Compound & Symmetry & Method & Result \\
\hline
Hf4In2CO & P-3m1 & PET-OMat-S (machine-learned potential) & arithmetic mean of the Voigt and Reuss shear moduli 61.18 GPa; VRH-averaged elastic modulus E 157.2 GPa; single-crystal elastic constant C11 199.1 GPa; single-crystal elastic constant C12 62.20 GPa; single-crystal elastic constant C13 95.25 GPa; single-crystal elastic constant C33 197.3 GPa \\
monoclinic Ba₂SiGeO₆ & No. 4 & DFT-PBEsol & arithmetic mean of the Voigt and Reuss shear moduli 27.51 GPa; VRH-averaged elastic modulus E 71.19 GPa; Poisson's ratio (Voigt–Reuss–Hill average) 0.294; polycrystalline longitudinal elastic wave velocity vl 4.428 km s⁻¹; transverse acoustic velocity vT in polycrystalline form 2.391 km s⁻¹ \\
orthorhombic La₂AgCu₃ intermetallic & No. 25 & PET-OMat-S (machine-learned potential) & arithmetic mean of the Voigt and Reuss shear moduli 13.63 GPa; VRH-averaged elastic modulus E 38.10 GPa; Poisson's ratio (Voigt–Reuss–Hill average) 0.398; polycrystalline longitudinal elastic wave velocity vl 3.324 km s⁻¹; transverse acoustic velocity vT in polycrystalline form 1.368 km s⁻¹; Debye temperature ΘD from the average sound velocity 164.7 K \\
Zr2S & P-3m1 & PET-OMAD-S (machine-learned potential) & arithmetic mean of the Voigt and Reuss shear moduli 51.61 GPa; VRH-averaged elastic modulus E 134.8 GPa; single-crystal elastic constant C11 188.2 GPa; single-crystal elastic constant C12 59.40 GPa; single-crystal elastic constant C13 89.15 GPa; single-crystal elastic constant C33 199.6 GPa \\
trigonal cesium plutonium bromide (Cs₂PuBr₆) & No. 164 & DFT-PBEsol & arithmetic mean of the Voigt and Reuss shear moduli 5.15 GPa; VRH-averaged elastic modulus E 13.46 GPa; single-crystal elastic constant C11 24.53 GPa; single-crystal elastic constant C12 8.99 GPa; single-crystal elastic constant C13 5.53 GPa; single-crystal elastic constant C33 18.00 GPa \\
orthorhombic zinc lead oxide (Zn₂PbO₄) & No. 65 & MACE-MPA-0 (machine-learned potential) & arithmetic mean of the Voigt and Reuss shear moduli 45.70 GPa; VRH-averaged elastic modulus E 122.7 GPa; Poisson's ratio (Voigt–Reuss–Hill average) 0.342; polycrystalline longitudinal elastic wave velocity vl 5.113 km s⁻¹; transverse acoustic velocity vT in polycrystalline form 2.506 km s⁻¹; Debye temperature ΘD from the average sound velocity 355.4 K \\
monoclinic ZnCd₂C₃N₆ & No. 12 & DFT-PBEsol & arithmetic mean of the Voigt and Reuss shear moduli 27.17 GPa; VRH-averaged elastic modulus E 75.04 GPa; highest Gamma-point phonon wavenumber of the calculated cell 2024 cm^-1; formation energy referenced to the R-3m phases of CdCN₂ and ZnCN₂ 7.683 meV/atom; Poisson's ratio (Voigt–Reuss–Hill average) 0.381; polycrystalline longitudinal elastic wave velocity vl 5.493 km s⁻¹ \\
monoclinic RbSnTe₂F & No. 11 & DFT-PBEsol & arithmetic mean of the Voigt and Reuss shear moduli 12.12 GPa; VRH-averaged elastic modulus E 30.37 GPa; Poisson's ratio (Voigt–Reuss–Hill average) 0.253; polycrystalline longitudinal elastic wave velocity vl 2.635 km s⁻¹; transverse acoustic velocity vT in polycrystalline form 1.516 km s⁻¹; Debye temperature ΘD from the average sound velocity 161.1 K \\
Sr3In2O5Se & P4/mmm & SevenNet-0 (machine-learned potential) & arithmetic mean of the Voigt and Reuss shear moduli 15.07 GPa; VRH-averaged elastic modulus E 42.22 GPa; single-crystal elastic constant C11 118.6 GPa; single-crystal elastic constant C12 110.1 GPa; single-crystal elastic constant C13 41.28 GPa; single-crystal elastic constant C33 74.34 GPa \\
trigonal La₂In₂Si₃Ge & No. 156 & MACE-MPA-0 (machine-learned potential) & arithmetic mean of the Voigt and Reuss shear moduli 25.28 GPa; VRH-averaged elastic modulus E 67.15 GPa; highest Gamma-point phonon wavenumber of the calculated cell 285.8 cm^-1; formation energy referenced to the P-3m1 phases of LaInSi₂ and LaInGe₂ 14.96 meV/atom; Poisson's ratio (Voigt–Reuss–Hill average) 0.328; polycrystalline longitudinal elastic wave velocity vl 4.159 km s⁻¹ \\
rhombohedral Cd₃HgSeTe₃ & No. 160 & DFT-PBEsol & arithmetic mean of the Voigt and Reuss shear moduli 14.05 GPa; VRH-averaged elastic modulus E 38.02 GPa; single-crystal elastic constant C11 66.39 GPa; single-crystal elastic constant C12 34.07 GPa; single-crystal elastic constant C13 29.60 GPa; single-crystal elastic constant C33 69.67 GPa \\
trigonal Cd₃HgSe₂Te₂ & No. 156 & vdW-DF2 & arithmetic mean of the Voigt and Reuss shear moduli 10.39 GPa; VRH-averaged elastic modulus E 28.10 GPa; single-crystal elastic constant C11 45.94 GPa; single-crystal elastic constant C12 26.80 GPa; single-crystal elastic constant C13 21.22 GPa; single-crystal elastic constant C33 55.31 GPa \\
cubic AlPtCu₄ intermetallic & No. 216 & EAM (force field) & arithmetic mean of the Voigt and Reuss shear moduli 56.90 GPa; VRH-averaged elastic modulus E 149.4 GPa; single-crystal elastic constant C11 192.4 GPa; single-crystal elastic constant C12 103.6 GPa; single-crystal elastic constant C44 67.14 GPa; Poisson's ratio (Voigt–Reuss–Hill average) 0.313 \\
ScAl5N6 & P31m & PET-OMAD-S (machine-learned potential) & arithmetic mean of the Voigt and Reuss shear moduli 97.02 GPa; VRH-averaged elastic modulus E 248.0 GPa; single-crystal elastic constant C11 332.4 GPa; single-crystal elastic constant C12 142.5 GPa; single-crystal elastic constant C13 112.0 GPa; single-crystal elastic constant C33 288.6 GPa \\
orthorhombic K₄Cu₄Se₃S & No. 44 & DFT-PBEsol & arithmetic mean of the Voigt and Reuss shear moduli 25.73 GPa; VRH-averaged elastic modulus E 64.05 GPa; highest Gamma-point phonon wavenumber of the calculated cell 285.4 cm^-1; formation energy referenced to the P63/mmc phases of KCuSe and KCuS 4.226 meV/atom; Poisson's ratio (Voigt–Reuss–Hill average) 0.245; polycrystalline longitudinal elastic wave velocity vl 4.309 km s⁻¹ \\
MgPd3Ag2 & P-3m1 & PET-OMat-S (machine-learned potential) & arithmetic mean of the Voigt and Reuss shear moduli 30.46 GPa; VRH-averaged elastic modulus E 84.01 GPa; single-crystal elastic constant C11 190.7 GPa; single-crystal elastic constant C12 90.76 GPa; single-crystal elastic constant C13 64.51 GPa; single-crystal elastic constant C33 219.1 GPa \\
tetragonal CoNi₄Al₅ intermetallic & No. 123 & EAM (force field) & arithmetic mean of the Voigt and Reuss shear moduli 25.32 GPa; VRH-averaged elastic modulus E 70.43 GPa; single-crystal elastic constant C11 112.7 GPa; single-crystal elastic constant C12 104.9 GPa; single-crystal elastic constant C13 104.7 GPa; single-crystal elastic constant C33 112.6 GPa \\
Pt5AlGa & P4/mmm & PET-OMat-S (machine-learned potential) & arithmetic mean of the Voigt and Reuss shear moduli 62.24 GPa; VRH-averaged elastic modulus E 167.5 GPa; single-crystal elastic constant C11 238.1 GPa; single-crystal elastic constant C12 157.9 GPa; single-crystal elastic constant C13 156.0 GPa; single-crystal elastic constant C33 211.2 GPa \\
tetragonal BeCdSi₂P₄ & No. 82 & PET-OMAD-S (machine-learned potential) & arithmetic mean of the Voigt and Reuss shear moduli 47.56 GPa; VRH-averaged elastic modulus E 120.9 GPa; single-crystal elastic constant C11 132.2 GPa; single-crystal elastic constant C12 65.10 GPa; single-crystal elastic constant C13 66.01 GPa; single-crystal elastic constant C33 131.7 GPa \\
hexagonal Ru₄RhAg intermetallic & No. 187 & PET-MAD-S 1.6 (machine-learned potential) & arithmetic mean of the Voigt and Reuss shear moduli 110.6 GPa; VRH-averaged elastic modulus E 285.3 GPa; single-crystal elastic constant C11 449.7 GPa; single-crystal elastic constant C12 172.0 GPa; single-crystal elastic constant C13 106.6 GPa; single-crystal elastic constant C33 386.9 GPa \\
cubic SrLaInSn intermetallic & No. 216 & PET-OMat-S (machine-learned potential) & arithmetic mean of the Voigt and Reuss shear moduli 8.88 GPa; VRH-averaged elastic modulus E 24.69 GPa; single-crystal elastic constant C11 37.98 GPa; single-crystal elastic constant C12 37.54 GPa; single-crystal elastic constant C44 28.52 GPa; Poisson's ratio (Voigt–Reuss–Hill average) 0.391 \\
K2AlO2F & P-3m1 & PET-OMat-S (machine-learned potential) & arithmetic mean of the Voigt and Reuss shear moduli 45.11 GPa; VRH-averaged elastic modulus E 115.4 GPa; single-crystal elastic constant C11 139.0 GPa; single-crystal elastic constant C12 75.43 GPa; single-crystal elastic constant C13 37.01 GPa; single-crystal elastic constant C33 209.7 GPa \\
Al3BiSb2O6 & C2/m & MACE-MPA-0 (machine-learned potential) & arithmetic mean of the Voigt and Reuss shear moduli 61.02 GPa; VRH-averaged elastic modulus E 160.8 GPa; highest Gamma-point phonon wavenumber of the calculated cell 572.1 cm^-1; formation energy referenced to the C2/m phases of AlBiO₂ and AlSbO₂ 0.265 meV/atom; Poisson's ratio (Voigt–Reuss–Hill average) 0.317; polycrystalline longitudinal elastic wave velocity vl 5.916 km s⁻¹ \\
monoclinic In₄Ga₂AlAsSb₆ & No. 8 & DFT-PBEsol & arithmetic mean of the Voigt and Reuss shear moduli 24.76 GPa; VRH-averaged elastic modulus E 63.35 GPa; highest Gamma-point phonon wavenumber of the calculated cell 303.2 cm^-1; formation energy referenced to the Imm2 phases of Ga₆AlAsSb₆ and In₆AlAsSb₆ 5.413 meV/atom; Poisson's ratio (Voigt–Reuss–Hill average) 0.279; estimated Vickers hardness (empirical correlation) 3.739 GPa \\
tetragonal LaCoAl₅ intermetallic & No. 123 & PET-OMat-S (machine-learned potential) & arithmetic mean of the Voigt and Reuss shear moduli 62.29 GPa; VRH-averaged elastic modulus E 149.0 GPa; single-crystal elastic constant C11 166.7 GPa; single-crystal elastic constant C12 33.97 GPa; single-crystal elastic constant C13 38.76 GPa; single-crystal elastic constant C33 179.9 GPa \\
TaNb3Ru6 & Amm2 & PET-OMat-S (machine-learned potential) & arithmetic mean of the Voigt and Reuss shear moduli 65.15 GPa; VRH-averaged elastic modulus E 177.8 GPa; highest Gamma-point phonon wavenumber of the calculated cell 253.8 cm^-1; formation energy referenced to the I4/mmm phases of Ta₂Ru₃ and Nb₂Ru₃ 0.601 meV/atom; Poisson's ratio (Voigt–Reuss–Hill average) 0.364; polycrystalline longitudinal elastic wave velocity vl 5.242 km s⁻¹ \\
tetragonal Zr₃HfZn₄ intermetallic & No. 123 & MACE-MPA-0 (machine-learned potential) & arithmetic mean of the Voigt and Reuss shear moduli 48.27 GPa; VRH-averaged elastic modulus E 125.7 GPa; single-crystal elastic constant C11 135.2 GPa; single-crystal elastic constant C12 91.24 GPa; single-crystal elastic constant C13 90.62 GPa; single-crystal elastic constant C33 135.6 GPa \\
triclinic Sr₂TlInBr₅Cl & No. 1 & MACE-MPA-0 (machine-learned potential) & arithmetic mean of the Voigt and Reuss shear moduli 5.45 GPa; VRH-averaged elastic modulus E 14.69 GPa; highest Gamma-point phonon wavenumber of the calculated cell 185.6 cm^-1; formation energy referenced to the R3 phases of Sr₂TlInBr₆ and Sr₂TlInCl₆ 0.483 meV/atom; Poisson's ratio (Voigt–Reuss–Hill average) 0.347; polycrystalline longitudinal elastic wave velocity vl 2.442 km s⁻¹ \\
InGa3Sb2As2 & R3m & PET-MAD-S 1.6 (machine-learned potential) & arithmetic mean of the Voigt and Reuss shear moduli 30.62 GPa; VRH-averaged elastic modulus E 77.24 GPa; single-crystal elastic constant C11 99.20 GPa; single-crystal elastic constant C12 33.23 GPa; single-crystal elastic constant C13 27.70 GPa; single-crystal elastic constant C33 110.0 GPa \\
tetragonal titanium nickel copper silicide (TiNiCuSi₂) & No. 119 & MACE-MPA-0 (machine-learned potential) & arithmetic mean of the Voigt and Reuss shear moduli 63.66 GPa; VRH-averaged elastic modulus E 167.4 GPa; single-crystal elastic constant C11 187.2 GPa; single-crystal elastic constant C12 121.3 GPa; single-crystal elastic constant C13 117.7 GPa; single-crystal elastic constant C33 290.1 GPa \\
rhombohedral cadmium mercury zinc telluride (Cd₂HgZn₂Te₅) & No. 160 & Stillinger-Weber (force field) & arithmetic mean of the Voigt and Reuss shear moduli 18.90 GPa; VRH-averaged elastic modulus E 50.04 GPa; single-crystal elastic constant C11 79.20 GPa; single-crystal elastic constant C12 36.50 GPa; single-crystal elastic constant C13 30.85 GPa; single-crystal elastic constant C33 71.96 GPa \\
TiIrCo2 & P4/mmm & PET-OMat-S (machine-learned potential) & arithmetic mean of the Voigt and Reuss shear moduli 119.7 GPa; VRH-averaged elastic modulus E 302.7 GPa; single-crystal elastic constant C11 324.6 GPa; single-crystal elastic constant C12 192.1 GPa; single-crystal elastic constant C13 149.2 GPa; single-crystal elastic constant C33 304.7 GPa \\